Crystal, Space group, Case, Theory, Remark, Top optical phonon [cm-1]
C12H16Cl4N2O6Pt, P-1, at 8 GPa, PET-MAD-S 1.6+D3(BJ) (machine-learned potential), without LO-TO splitting, 3689